DFT results

compound, functional, remark, structural energy difference ΔE relative to the bcc phase [meV per atom]
fcc potassium, DFT (r2SCAN), doubtful: it includes the strain energy of another functional's geometry, 2.00